(101)-oriented α-cristobalite SiO2 with 4.9 × 10¹⁴ surface F atoms/cm², N atom (bonded to 2 H and N, and to Si of the surface) of intact adsorbed N2H4, coverage = 0.61/nm2 by r²SCAN ΔSCF on r²SCAN+rVV10 geometries (remark: its lab check passed, but had no case like this) → N 1s binding energy (referenced to the vacuum level of the adsorbate-free surface, calibrated to one measured line) 408.01 eV
Sb on Si's site with added H near the interface of nitrided SiO2 on the polar faces of 4H-SiC, nitrided SiO2/4H-SiC interface 1 (Si face, (0001)), 3.1 Å into the 4H-SiC by r²SCAN (remark: one site in one model; its depth differs with its charge; not checked against measurements) → binding energy with respect to atomic H (positive = exothermic binding), q = +1 → +1 1.92 eV, binding energy with respect to atomic H (positive = exothermic binding), q = 0 → 0 3.70 eV, H binding energy EB w.r.t. the free atom in the p-type limit (EF at the VBM of 4H-SiC, positive means bound) 2.57 eV, H binding energy Eb (free-atom reference, positive if bound, EF at 4H-SiC midgap) 2.57 eV, binding energy with respect to free atomic hydrogen for a Fermi level at the 4H-SiC conduction-band edge (positive means favourable) 3.70 eV
MgO, Ge_Mg defect, total magnetization (μB): 0 for q = +2, 1 for q = +1 by HISS (remark: one charge is never the lowest (negative U); from an extrapolated curve; such barriers missed their lab check, and real ones can be far lower) → classical electron capture barrier at charge +2 from the configuration coordinate diagram 0.01 eV, Eb (Marcus), electron capture, q = +2 0.00 eV, non-radiative hole-capture barrier by Marcus theory, starting from charge state +1 1.06 eV
TiO2(001) (anatase, hydroxylated, terminal OH at 4.7 nm⁻²), surface O atom (bonded to H and Ti, and to Ti of the adsorbate; donating an H bond to O; 0.1 Å above the adsorbate-free surface's top heavy atom) beside reacted Ti(NMe2)4 (turned into C8H25N4Ti (with H from the slab, on O)), coverage = 0.78/nm2 by HSE06 ΔSCF on r²SCAN+rVV10 geometries (remark: its lab check passed, but had no case like this; the real surface's full reconstruction is left out; other products may be lower) → O 1s binding energy (referenced to the vacuum level of the adsorbate-free surface, calibrated to one measured line) 536.37 eV, ΔBE(O 1s) vs. the substrate peak 0.61 eV
bixbyite In2O3 in Ia-3, Mg on In's site, on the In site with 6 O neighbours at a mean 2.19 Å, net spin 1 μB at charge 0 and 0 μB at charge -1, in a metastable form at charge -1 by r²SCAN (remark: the same atoms are lower as another defect; such values missed their lab check) → effective phonon energy at charge 0, 0/-1 configuration coordinate 23 meV, reorganisation energy λ for q = -1, starting at the q = 0 equilibrium geometry 0.88 eV, Huang–Rhys factor in charge state -1, starting from the geometry of charge state 0 20, effective phonon energy at charge -1, 0/-1 configuration coordinate 39 meV
Rh(111) (clean surface), C atom (bonded to 3 H and C; one of 3 alike) of intact adsorbed dicobalt hexacarbonyl tert-butylacetylene, coverage = 1.01/nm2 by r²SCAN on r²SCAN+rVV10 geometries (remark: partly dissociated, with a bond stretched by over 18%; at best metastable, as a reacted form is lower) → Bader effective charge of carbon in the ground state -0.04 e, max–min spread in initial-state C 1s chemical shifts among like atoms 0.55 eV
normal Si-O bond in the near-interface region of the SiO2/Si(001) stack, 0.7 Å into the amorphous SiO2 from interface 1, total charge 0, reaction: among the atoms of Si-O + HCl, a step that breaks Cl-H and forms Si-Cl and O-H by r²SCAN+rVV10 (remark: one path at one site in one model; a more direct path may be much lower; not checked against measurements) → Ea,fwd 1.63 eV, reverse reaction barrier 0.18 eV
vitreous TiSi2O6, reaction Si-O + H2O → Si-OH + H-O of one molecule with one Si-O bond, at one 1.66 Å bond chosen for a low-energy saddle point, where the Si under attack has 4 O neighbours and the leaving O has 1 Si and 1 Ti, its other bond lying at 142° to this one by PBE0-D3(BJ) on r²SCAN+rVV10 geometries (remark: barely checked against measurements; a learned potential made the glass; other bonds change too; probably about 0.2 eV too low, to judge by coupled cluster on molecules; the search is unsure in glasses with a metal; counted from a lower form of the glass) → transition-state energy relative to the gas-phase molecule and pristine glass 0.07 eV
GaAs in F-43m, ordered alloy with silicon at a site fraction x = 1/8 on the arsenic sublattice, electrically neutral F-43m cell of Ga8As7Si, shear loading along [11-2] on (111), fully relaxed apart from the imposed shear by HSE06 on r²SCAN geometries (remark: on a coarse k-mesh that may miss the band edges) → Eg at the highest stress reached in r2SCAN (highest filled to lowest empty state, 0 if the impurity supplies carriers) 0.00 eV
4H-SiC in P63mc, B on C's site next to Si on C's site, 4H polytype, charge 0, spin 1/2, on the quasi-cubic site of C and the quasi-cubic site of C, about C1 symmetry, nucleus: Si with 3 C at 1.87 to 1.88 Å and 1 Si at 2.20 Å, 4.91 Å from the atom with the most spin by PBEsol on HSE06 geometries → integrated spin magnetization in the atom's Voronoi volume 0.057 electrons
amorphous In-Ga-Zn oxide (In:Ga:Zn = 2:1:2), O atom (bonded to 2 In and 1 Zn; 2.68 Å from the defect) at interstitial H (charge -1; as a hydroxyl; nearest metals Ga at 2.3 Å, Zn at 2.4 Å, In at 2.9 Å, Zn at 3.1 Å and In at 3.3 Å) by r²SCAN (remark: such values missed their lab check; a learned potential made the glass; the structure isn't a minimum in HSE06; metals trap two of the electrons, and in HSE06 such forms are almost never as stable as charge +1; includes a lasting rearrangement of the glass) → ¹⁷O quadrupole coupling constant (C_Q) 3.63 MHz, electric field gradient asymmetry parameter 0.45
cubic ZnS (F-43m) doped with Cl on 3.12% of the S sites (8.0×10²⁰ cm⁻³), periodic charge-neutral doping, pristine r2SCAN lattice constants, SOC not included by HSE06 on r²SCAN geometries (remark: this method missed its lab check) → band-filling shift of the absorption edge for as many electrons in the rigid bands of the dopant-free host 1.133 eV, optical effective mass m*_opt from rigidly filling the undoped host's conduction band with as many electrons 0.428 m₀, unscreened intraband plasma energy ħω_p of the dopant-free host with the Fermi level rigidly shifted to the same electron density 1.60 eV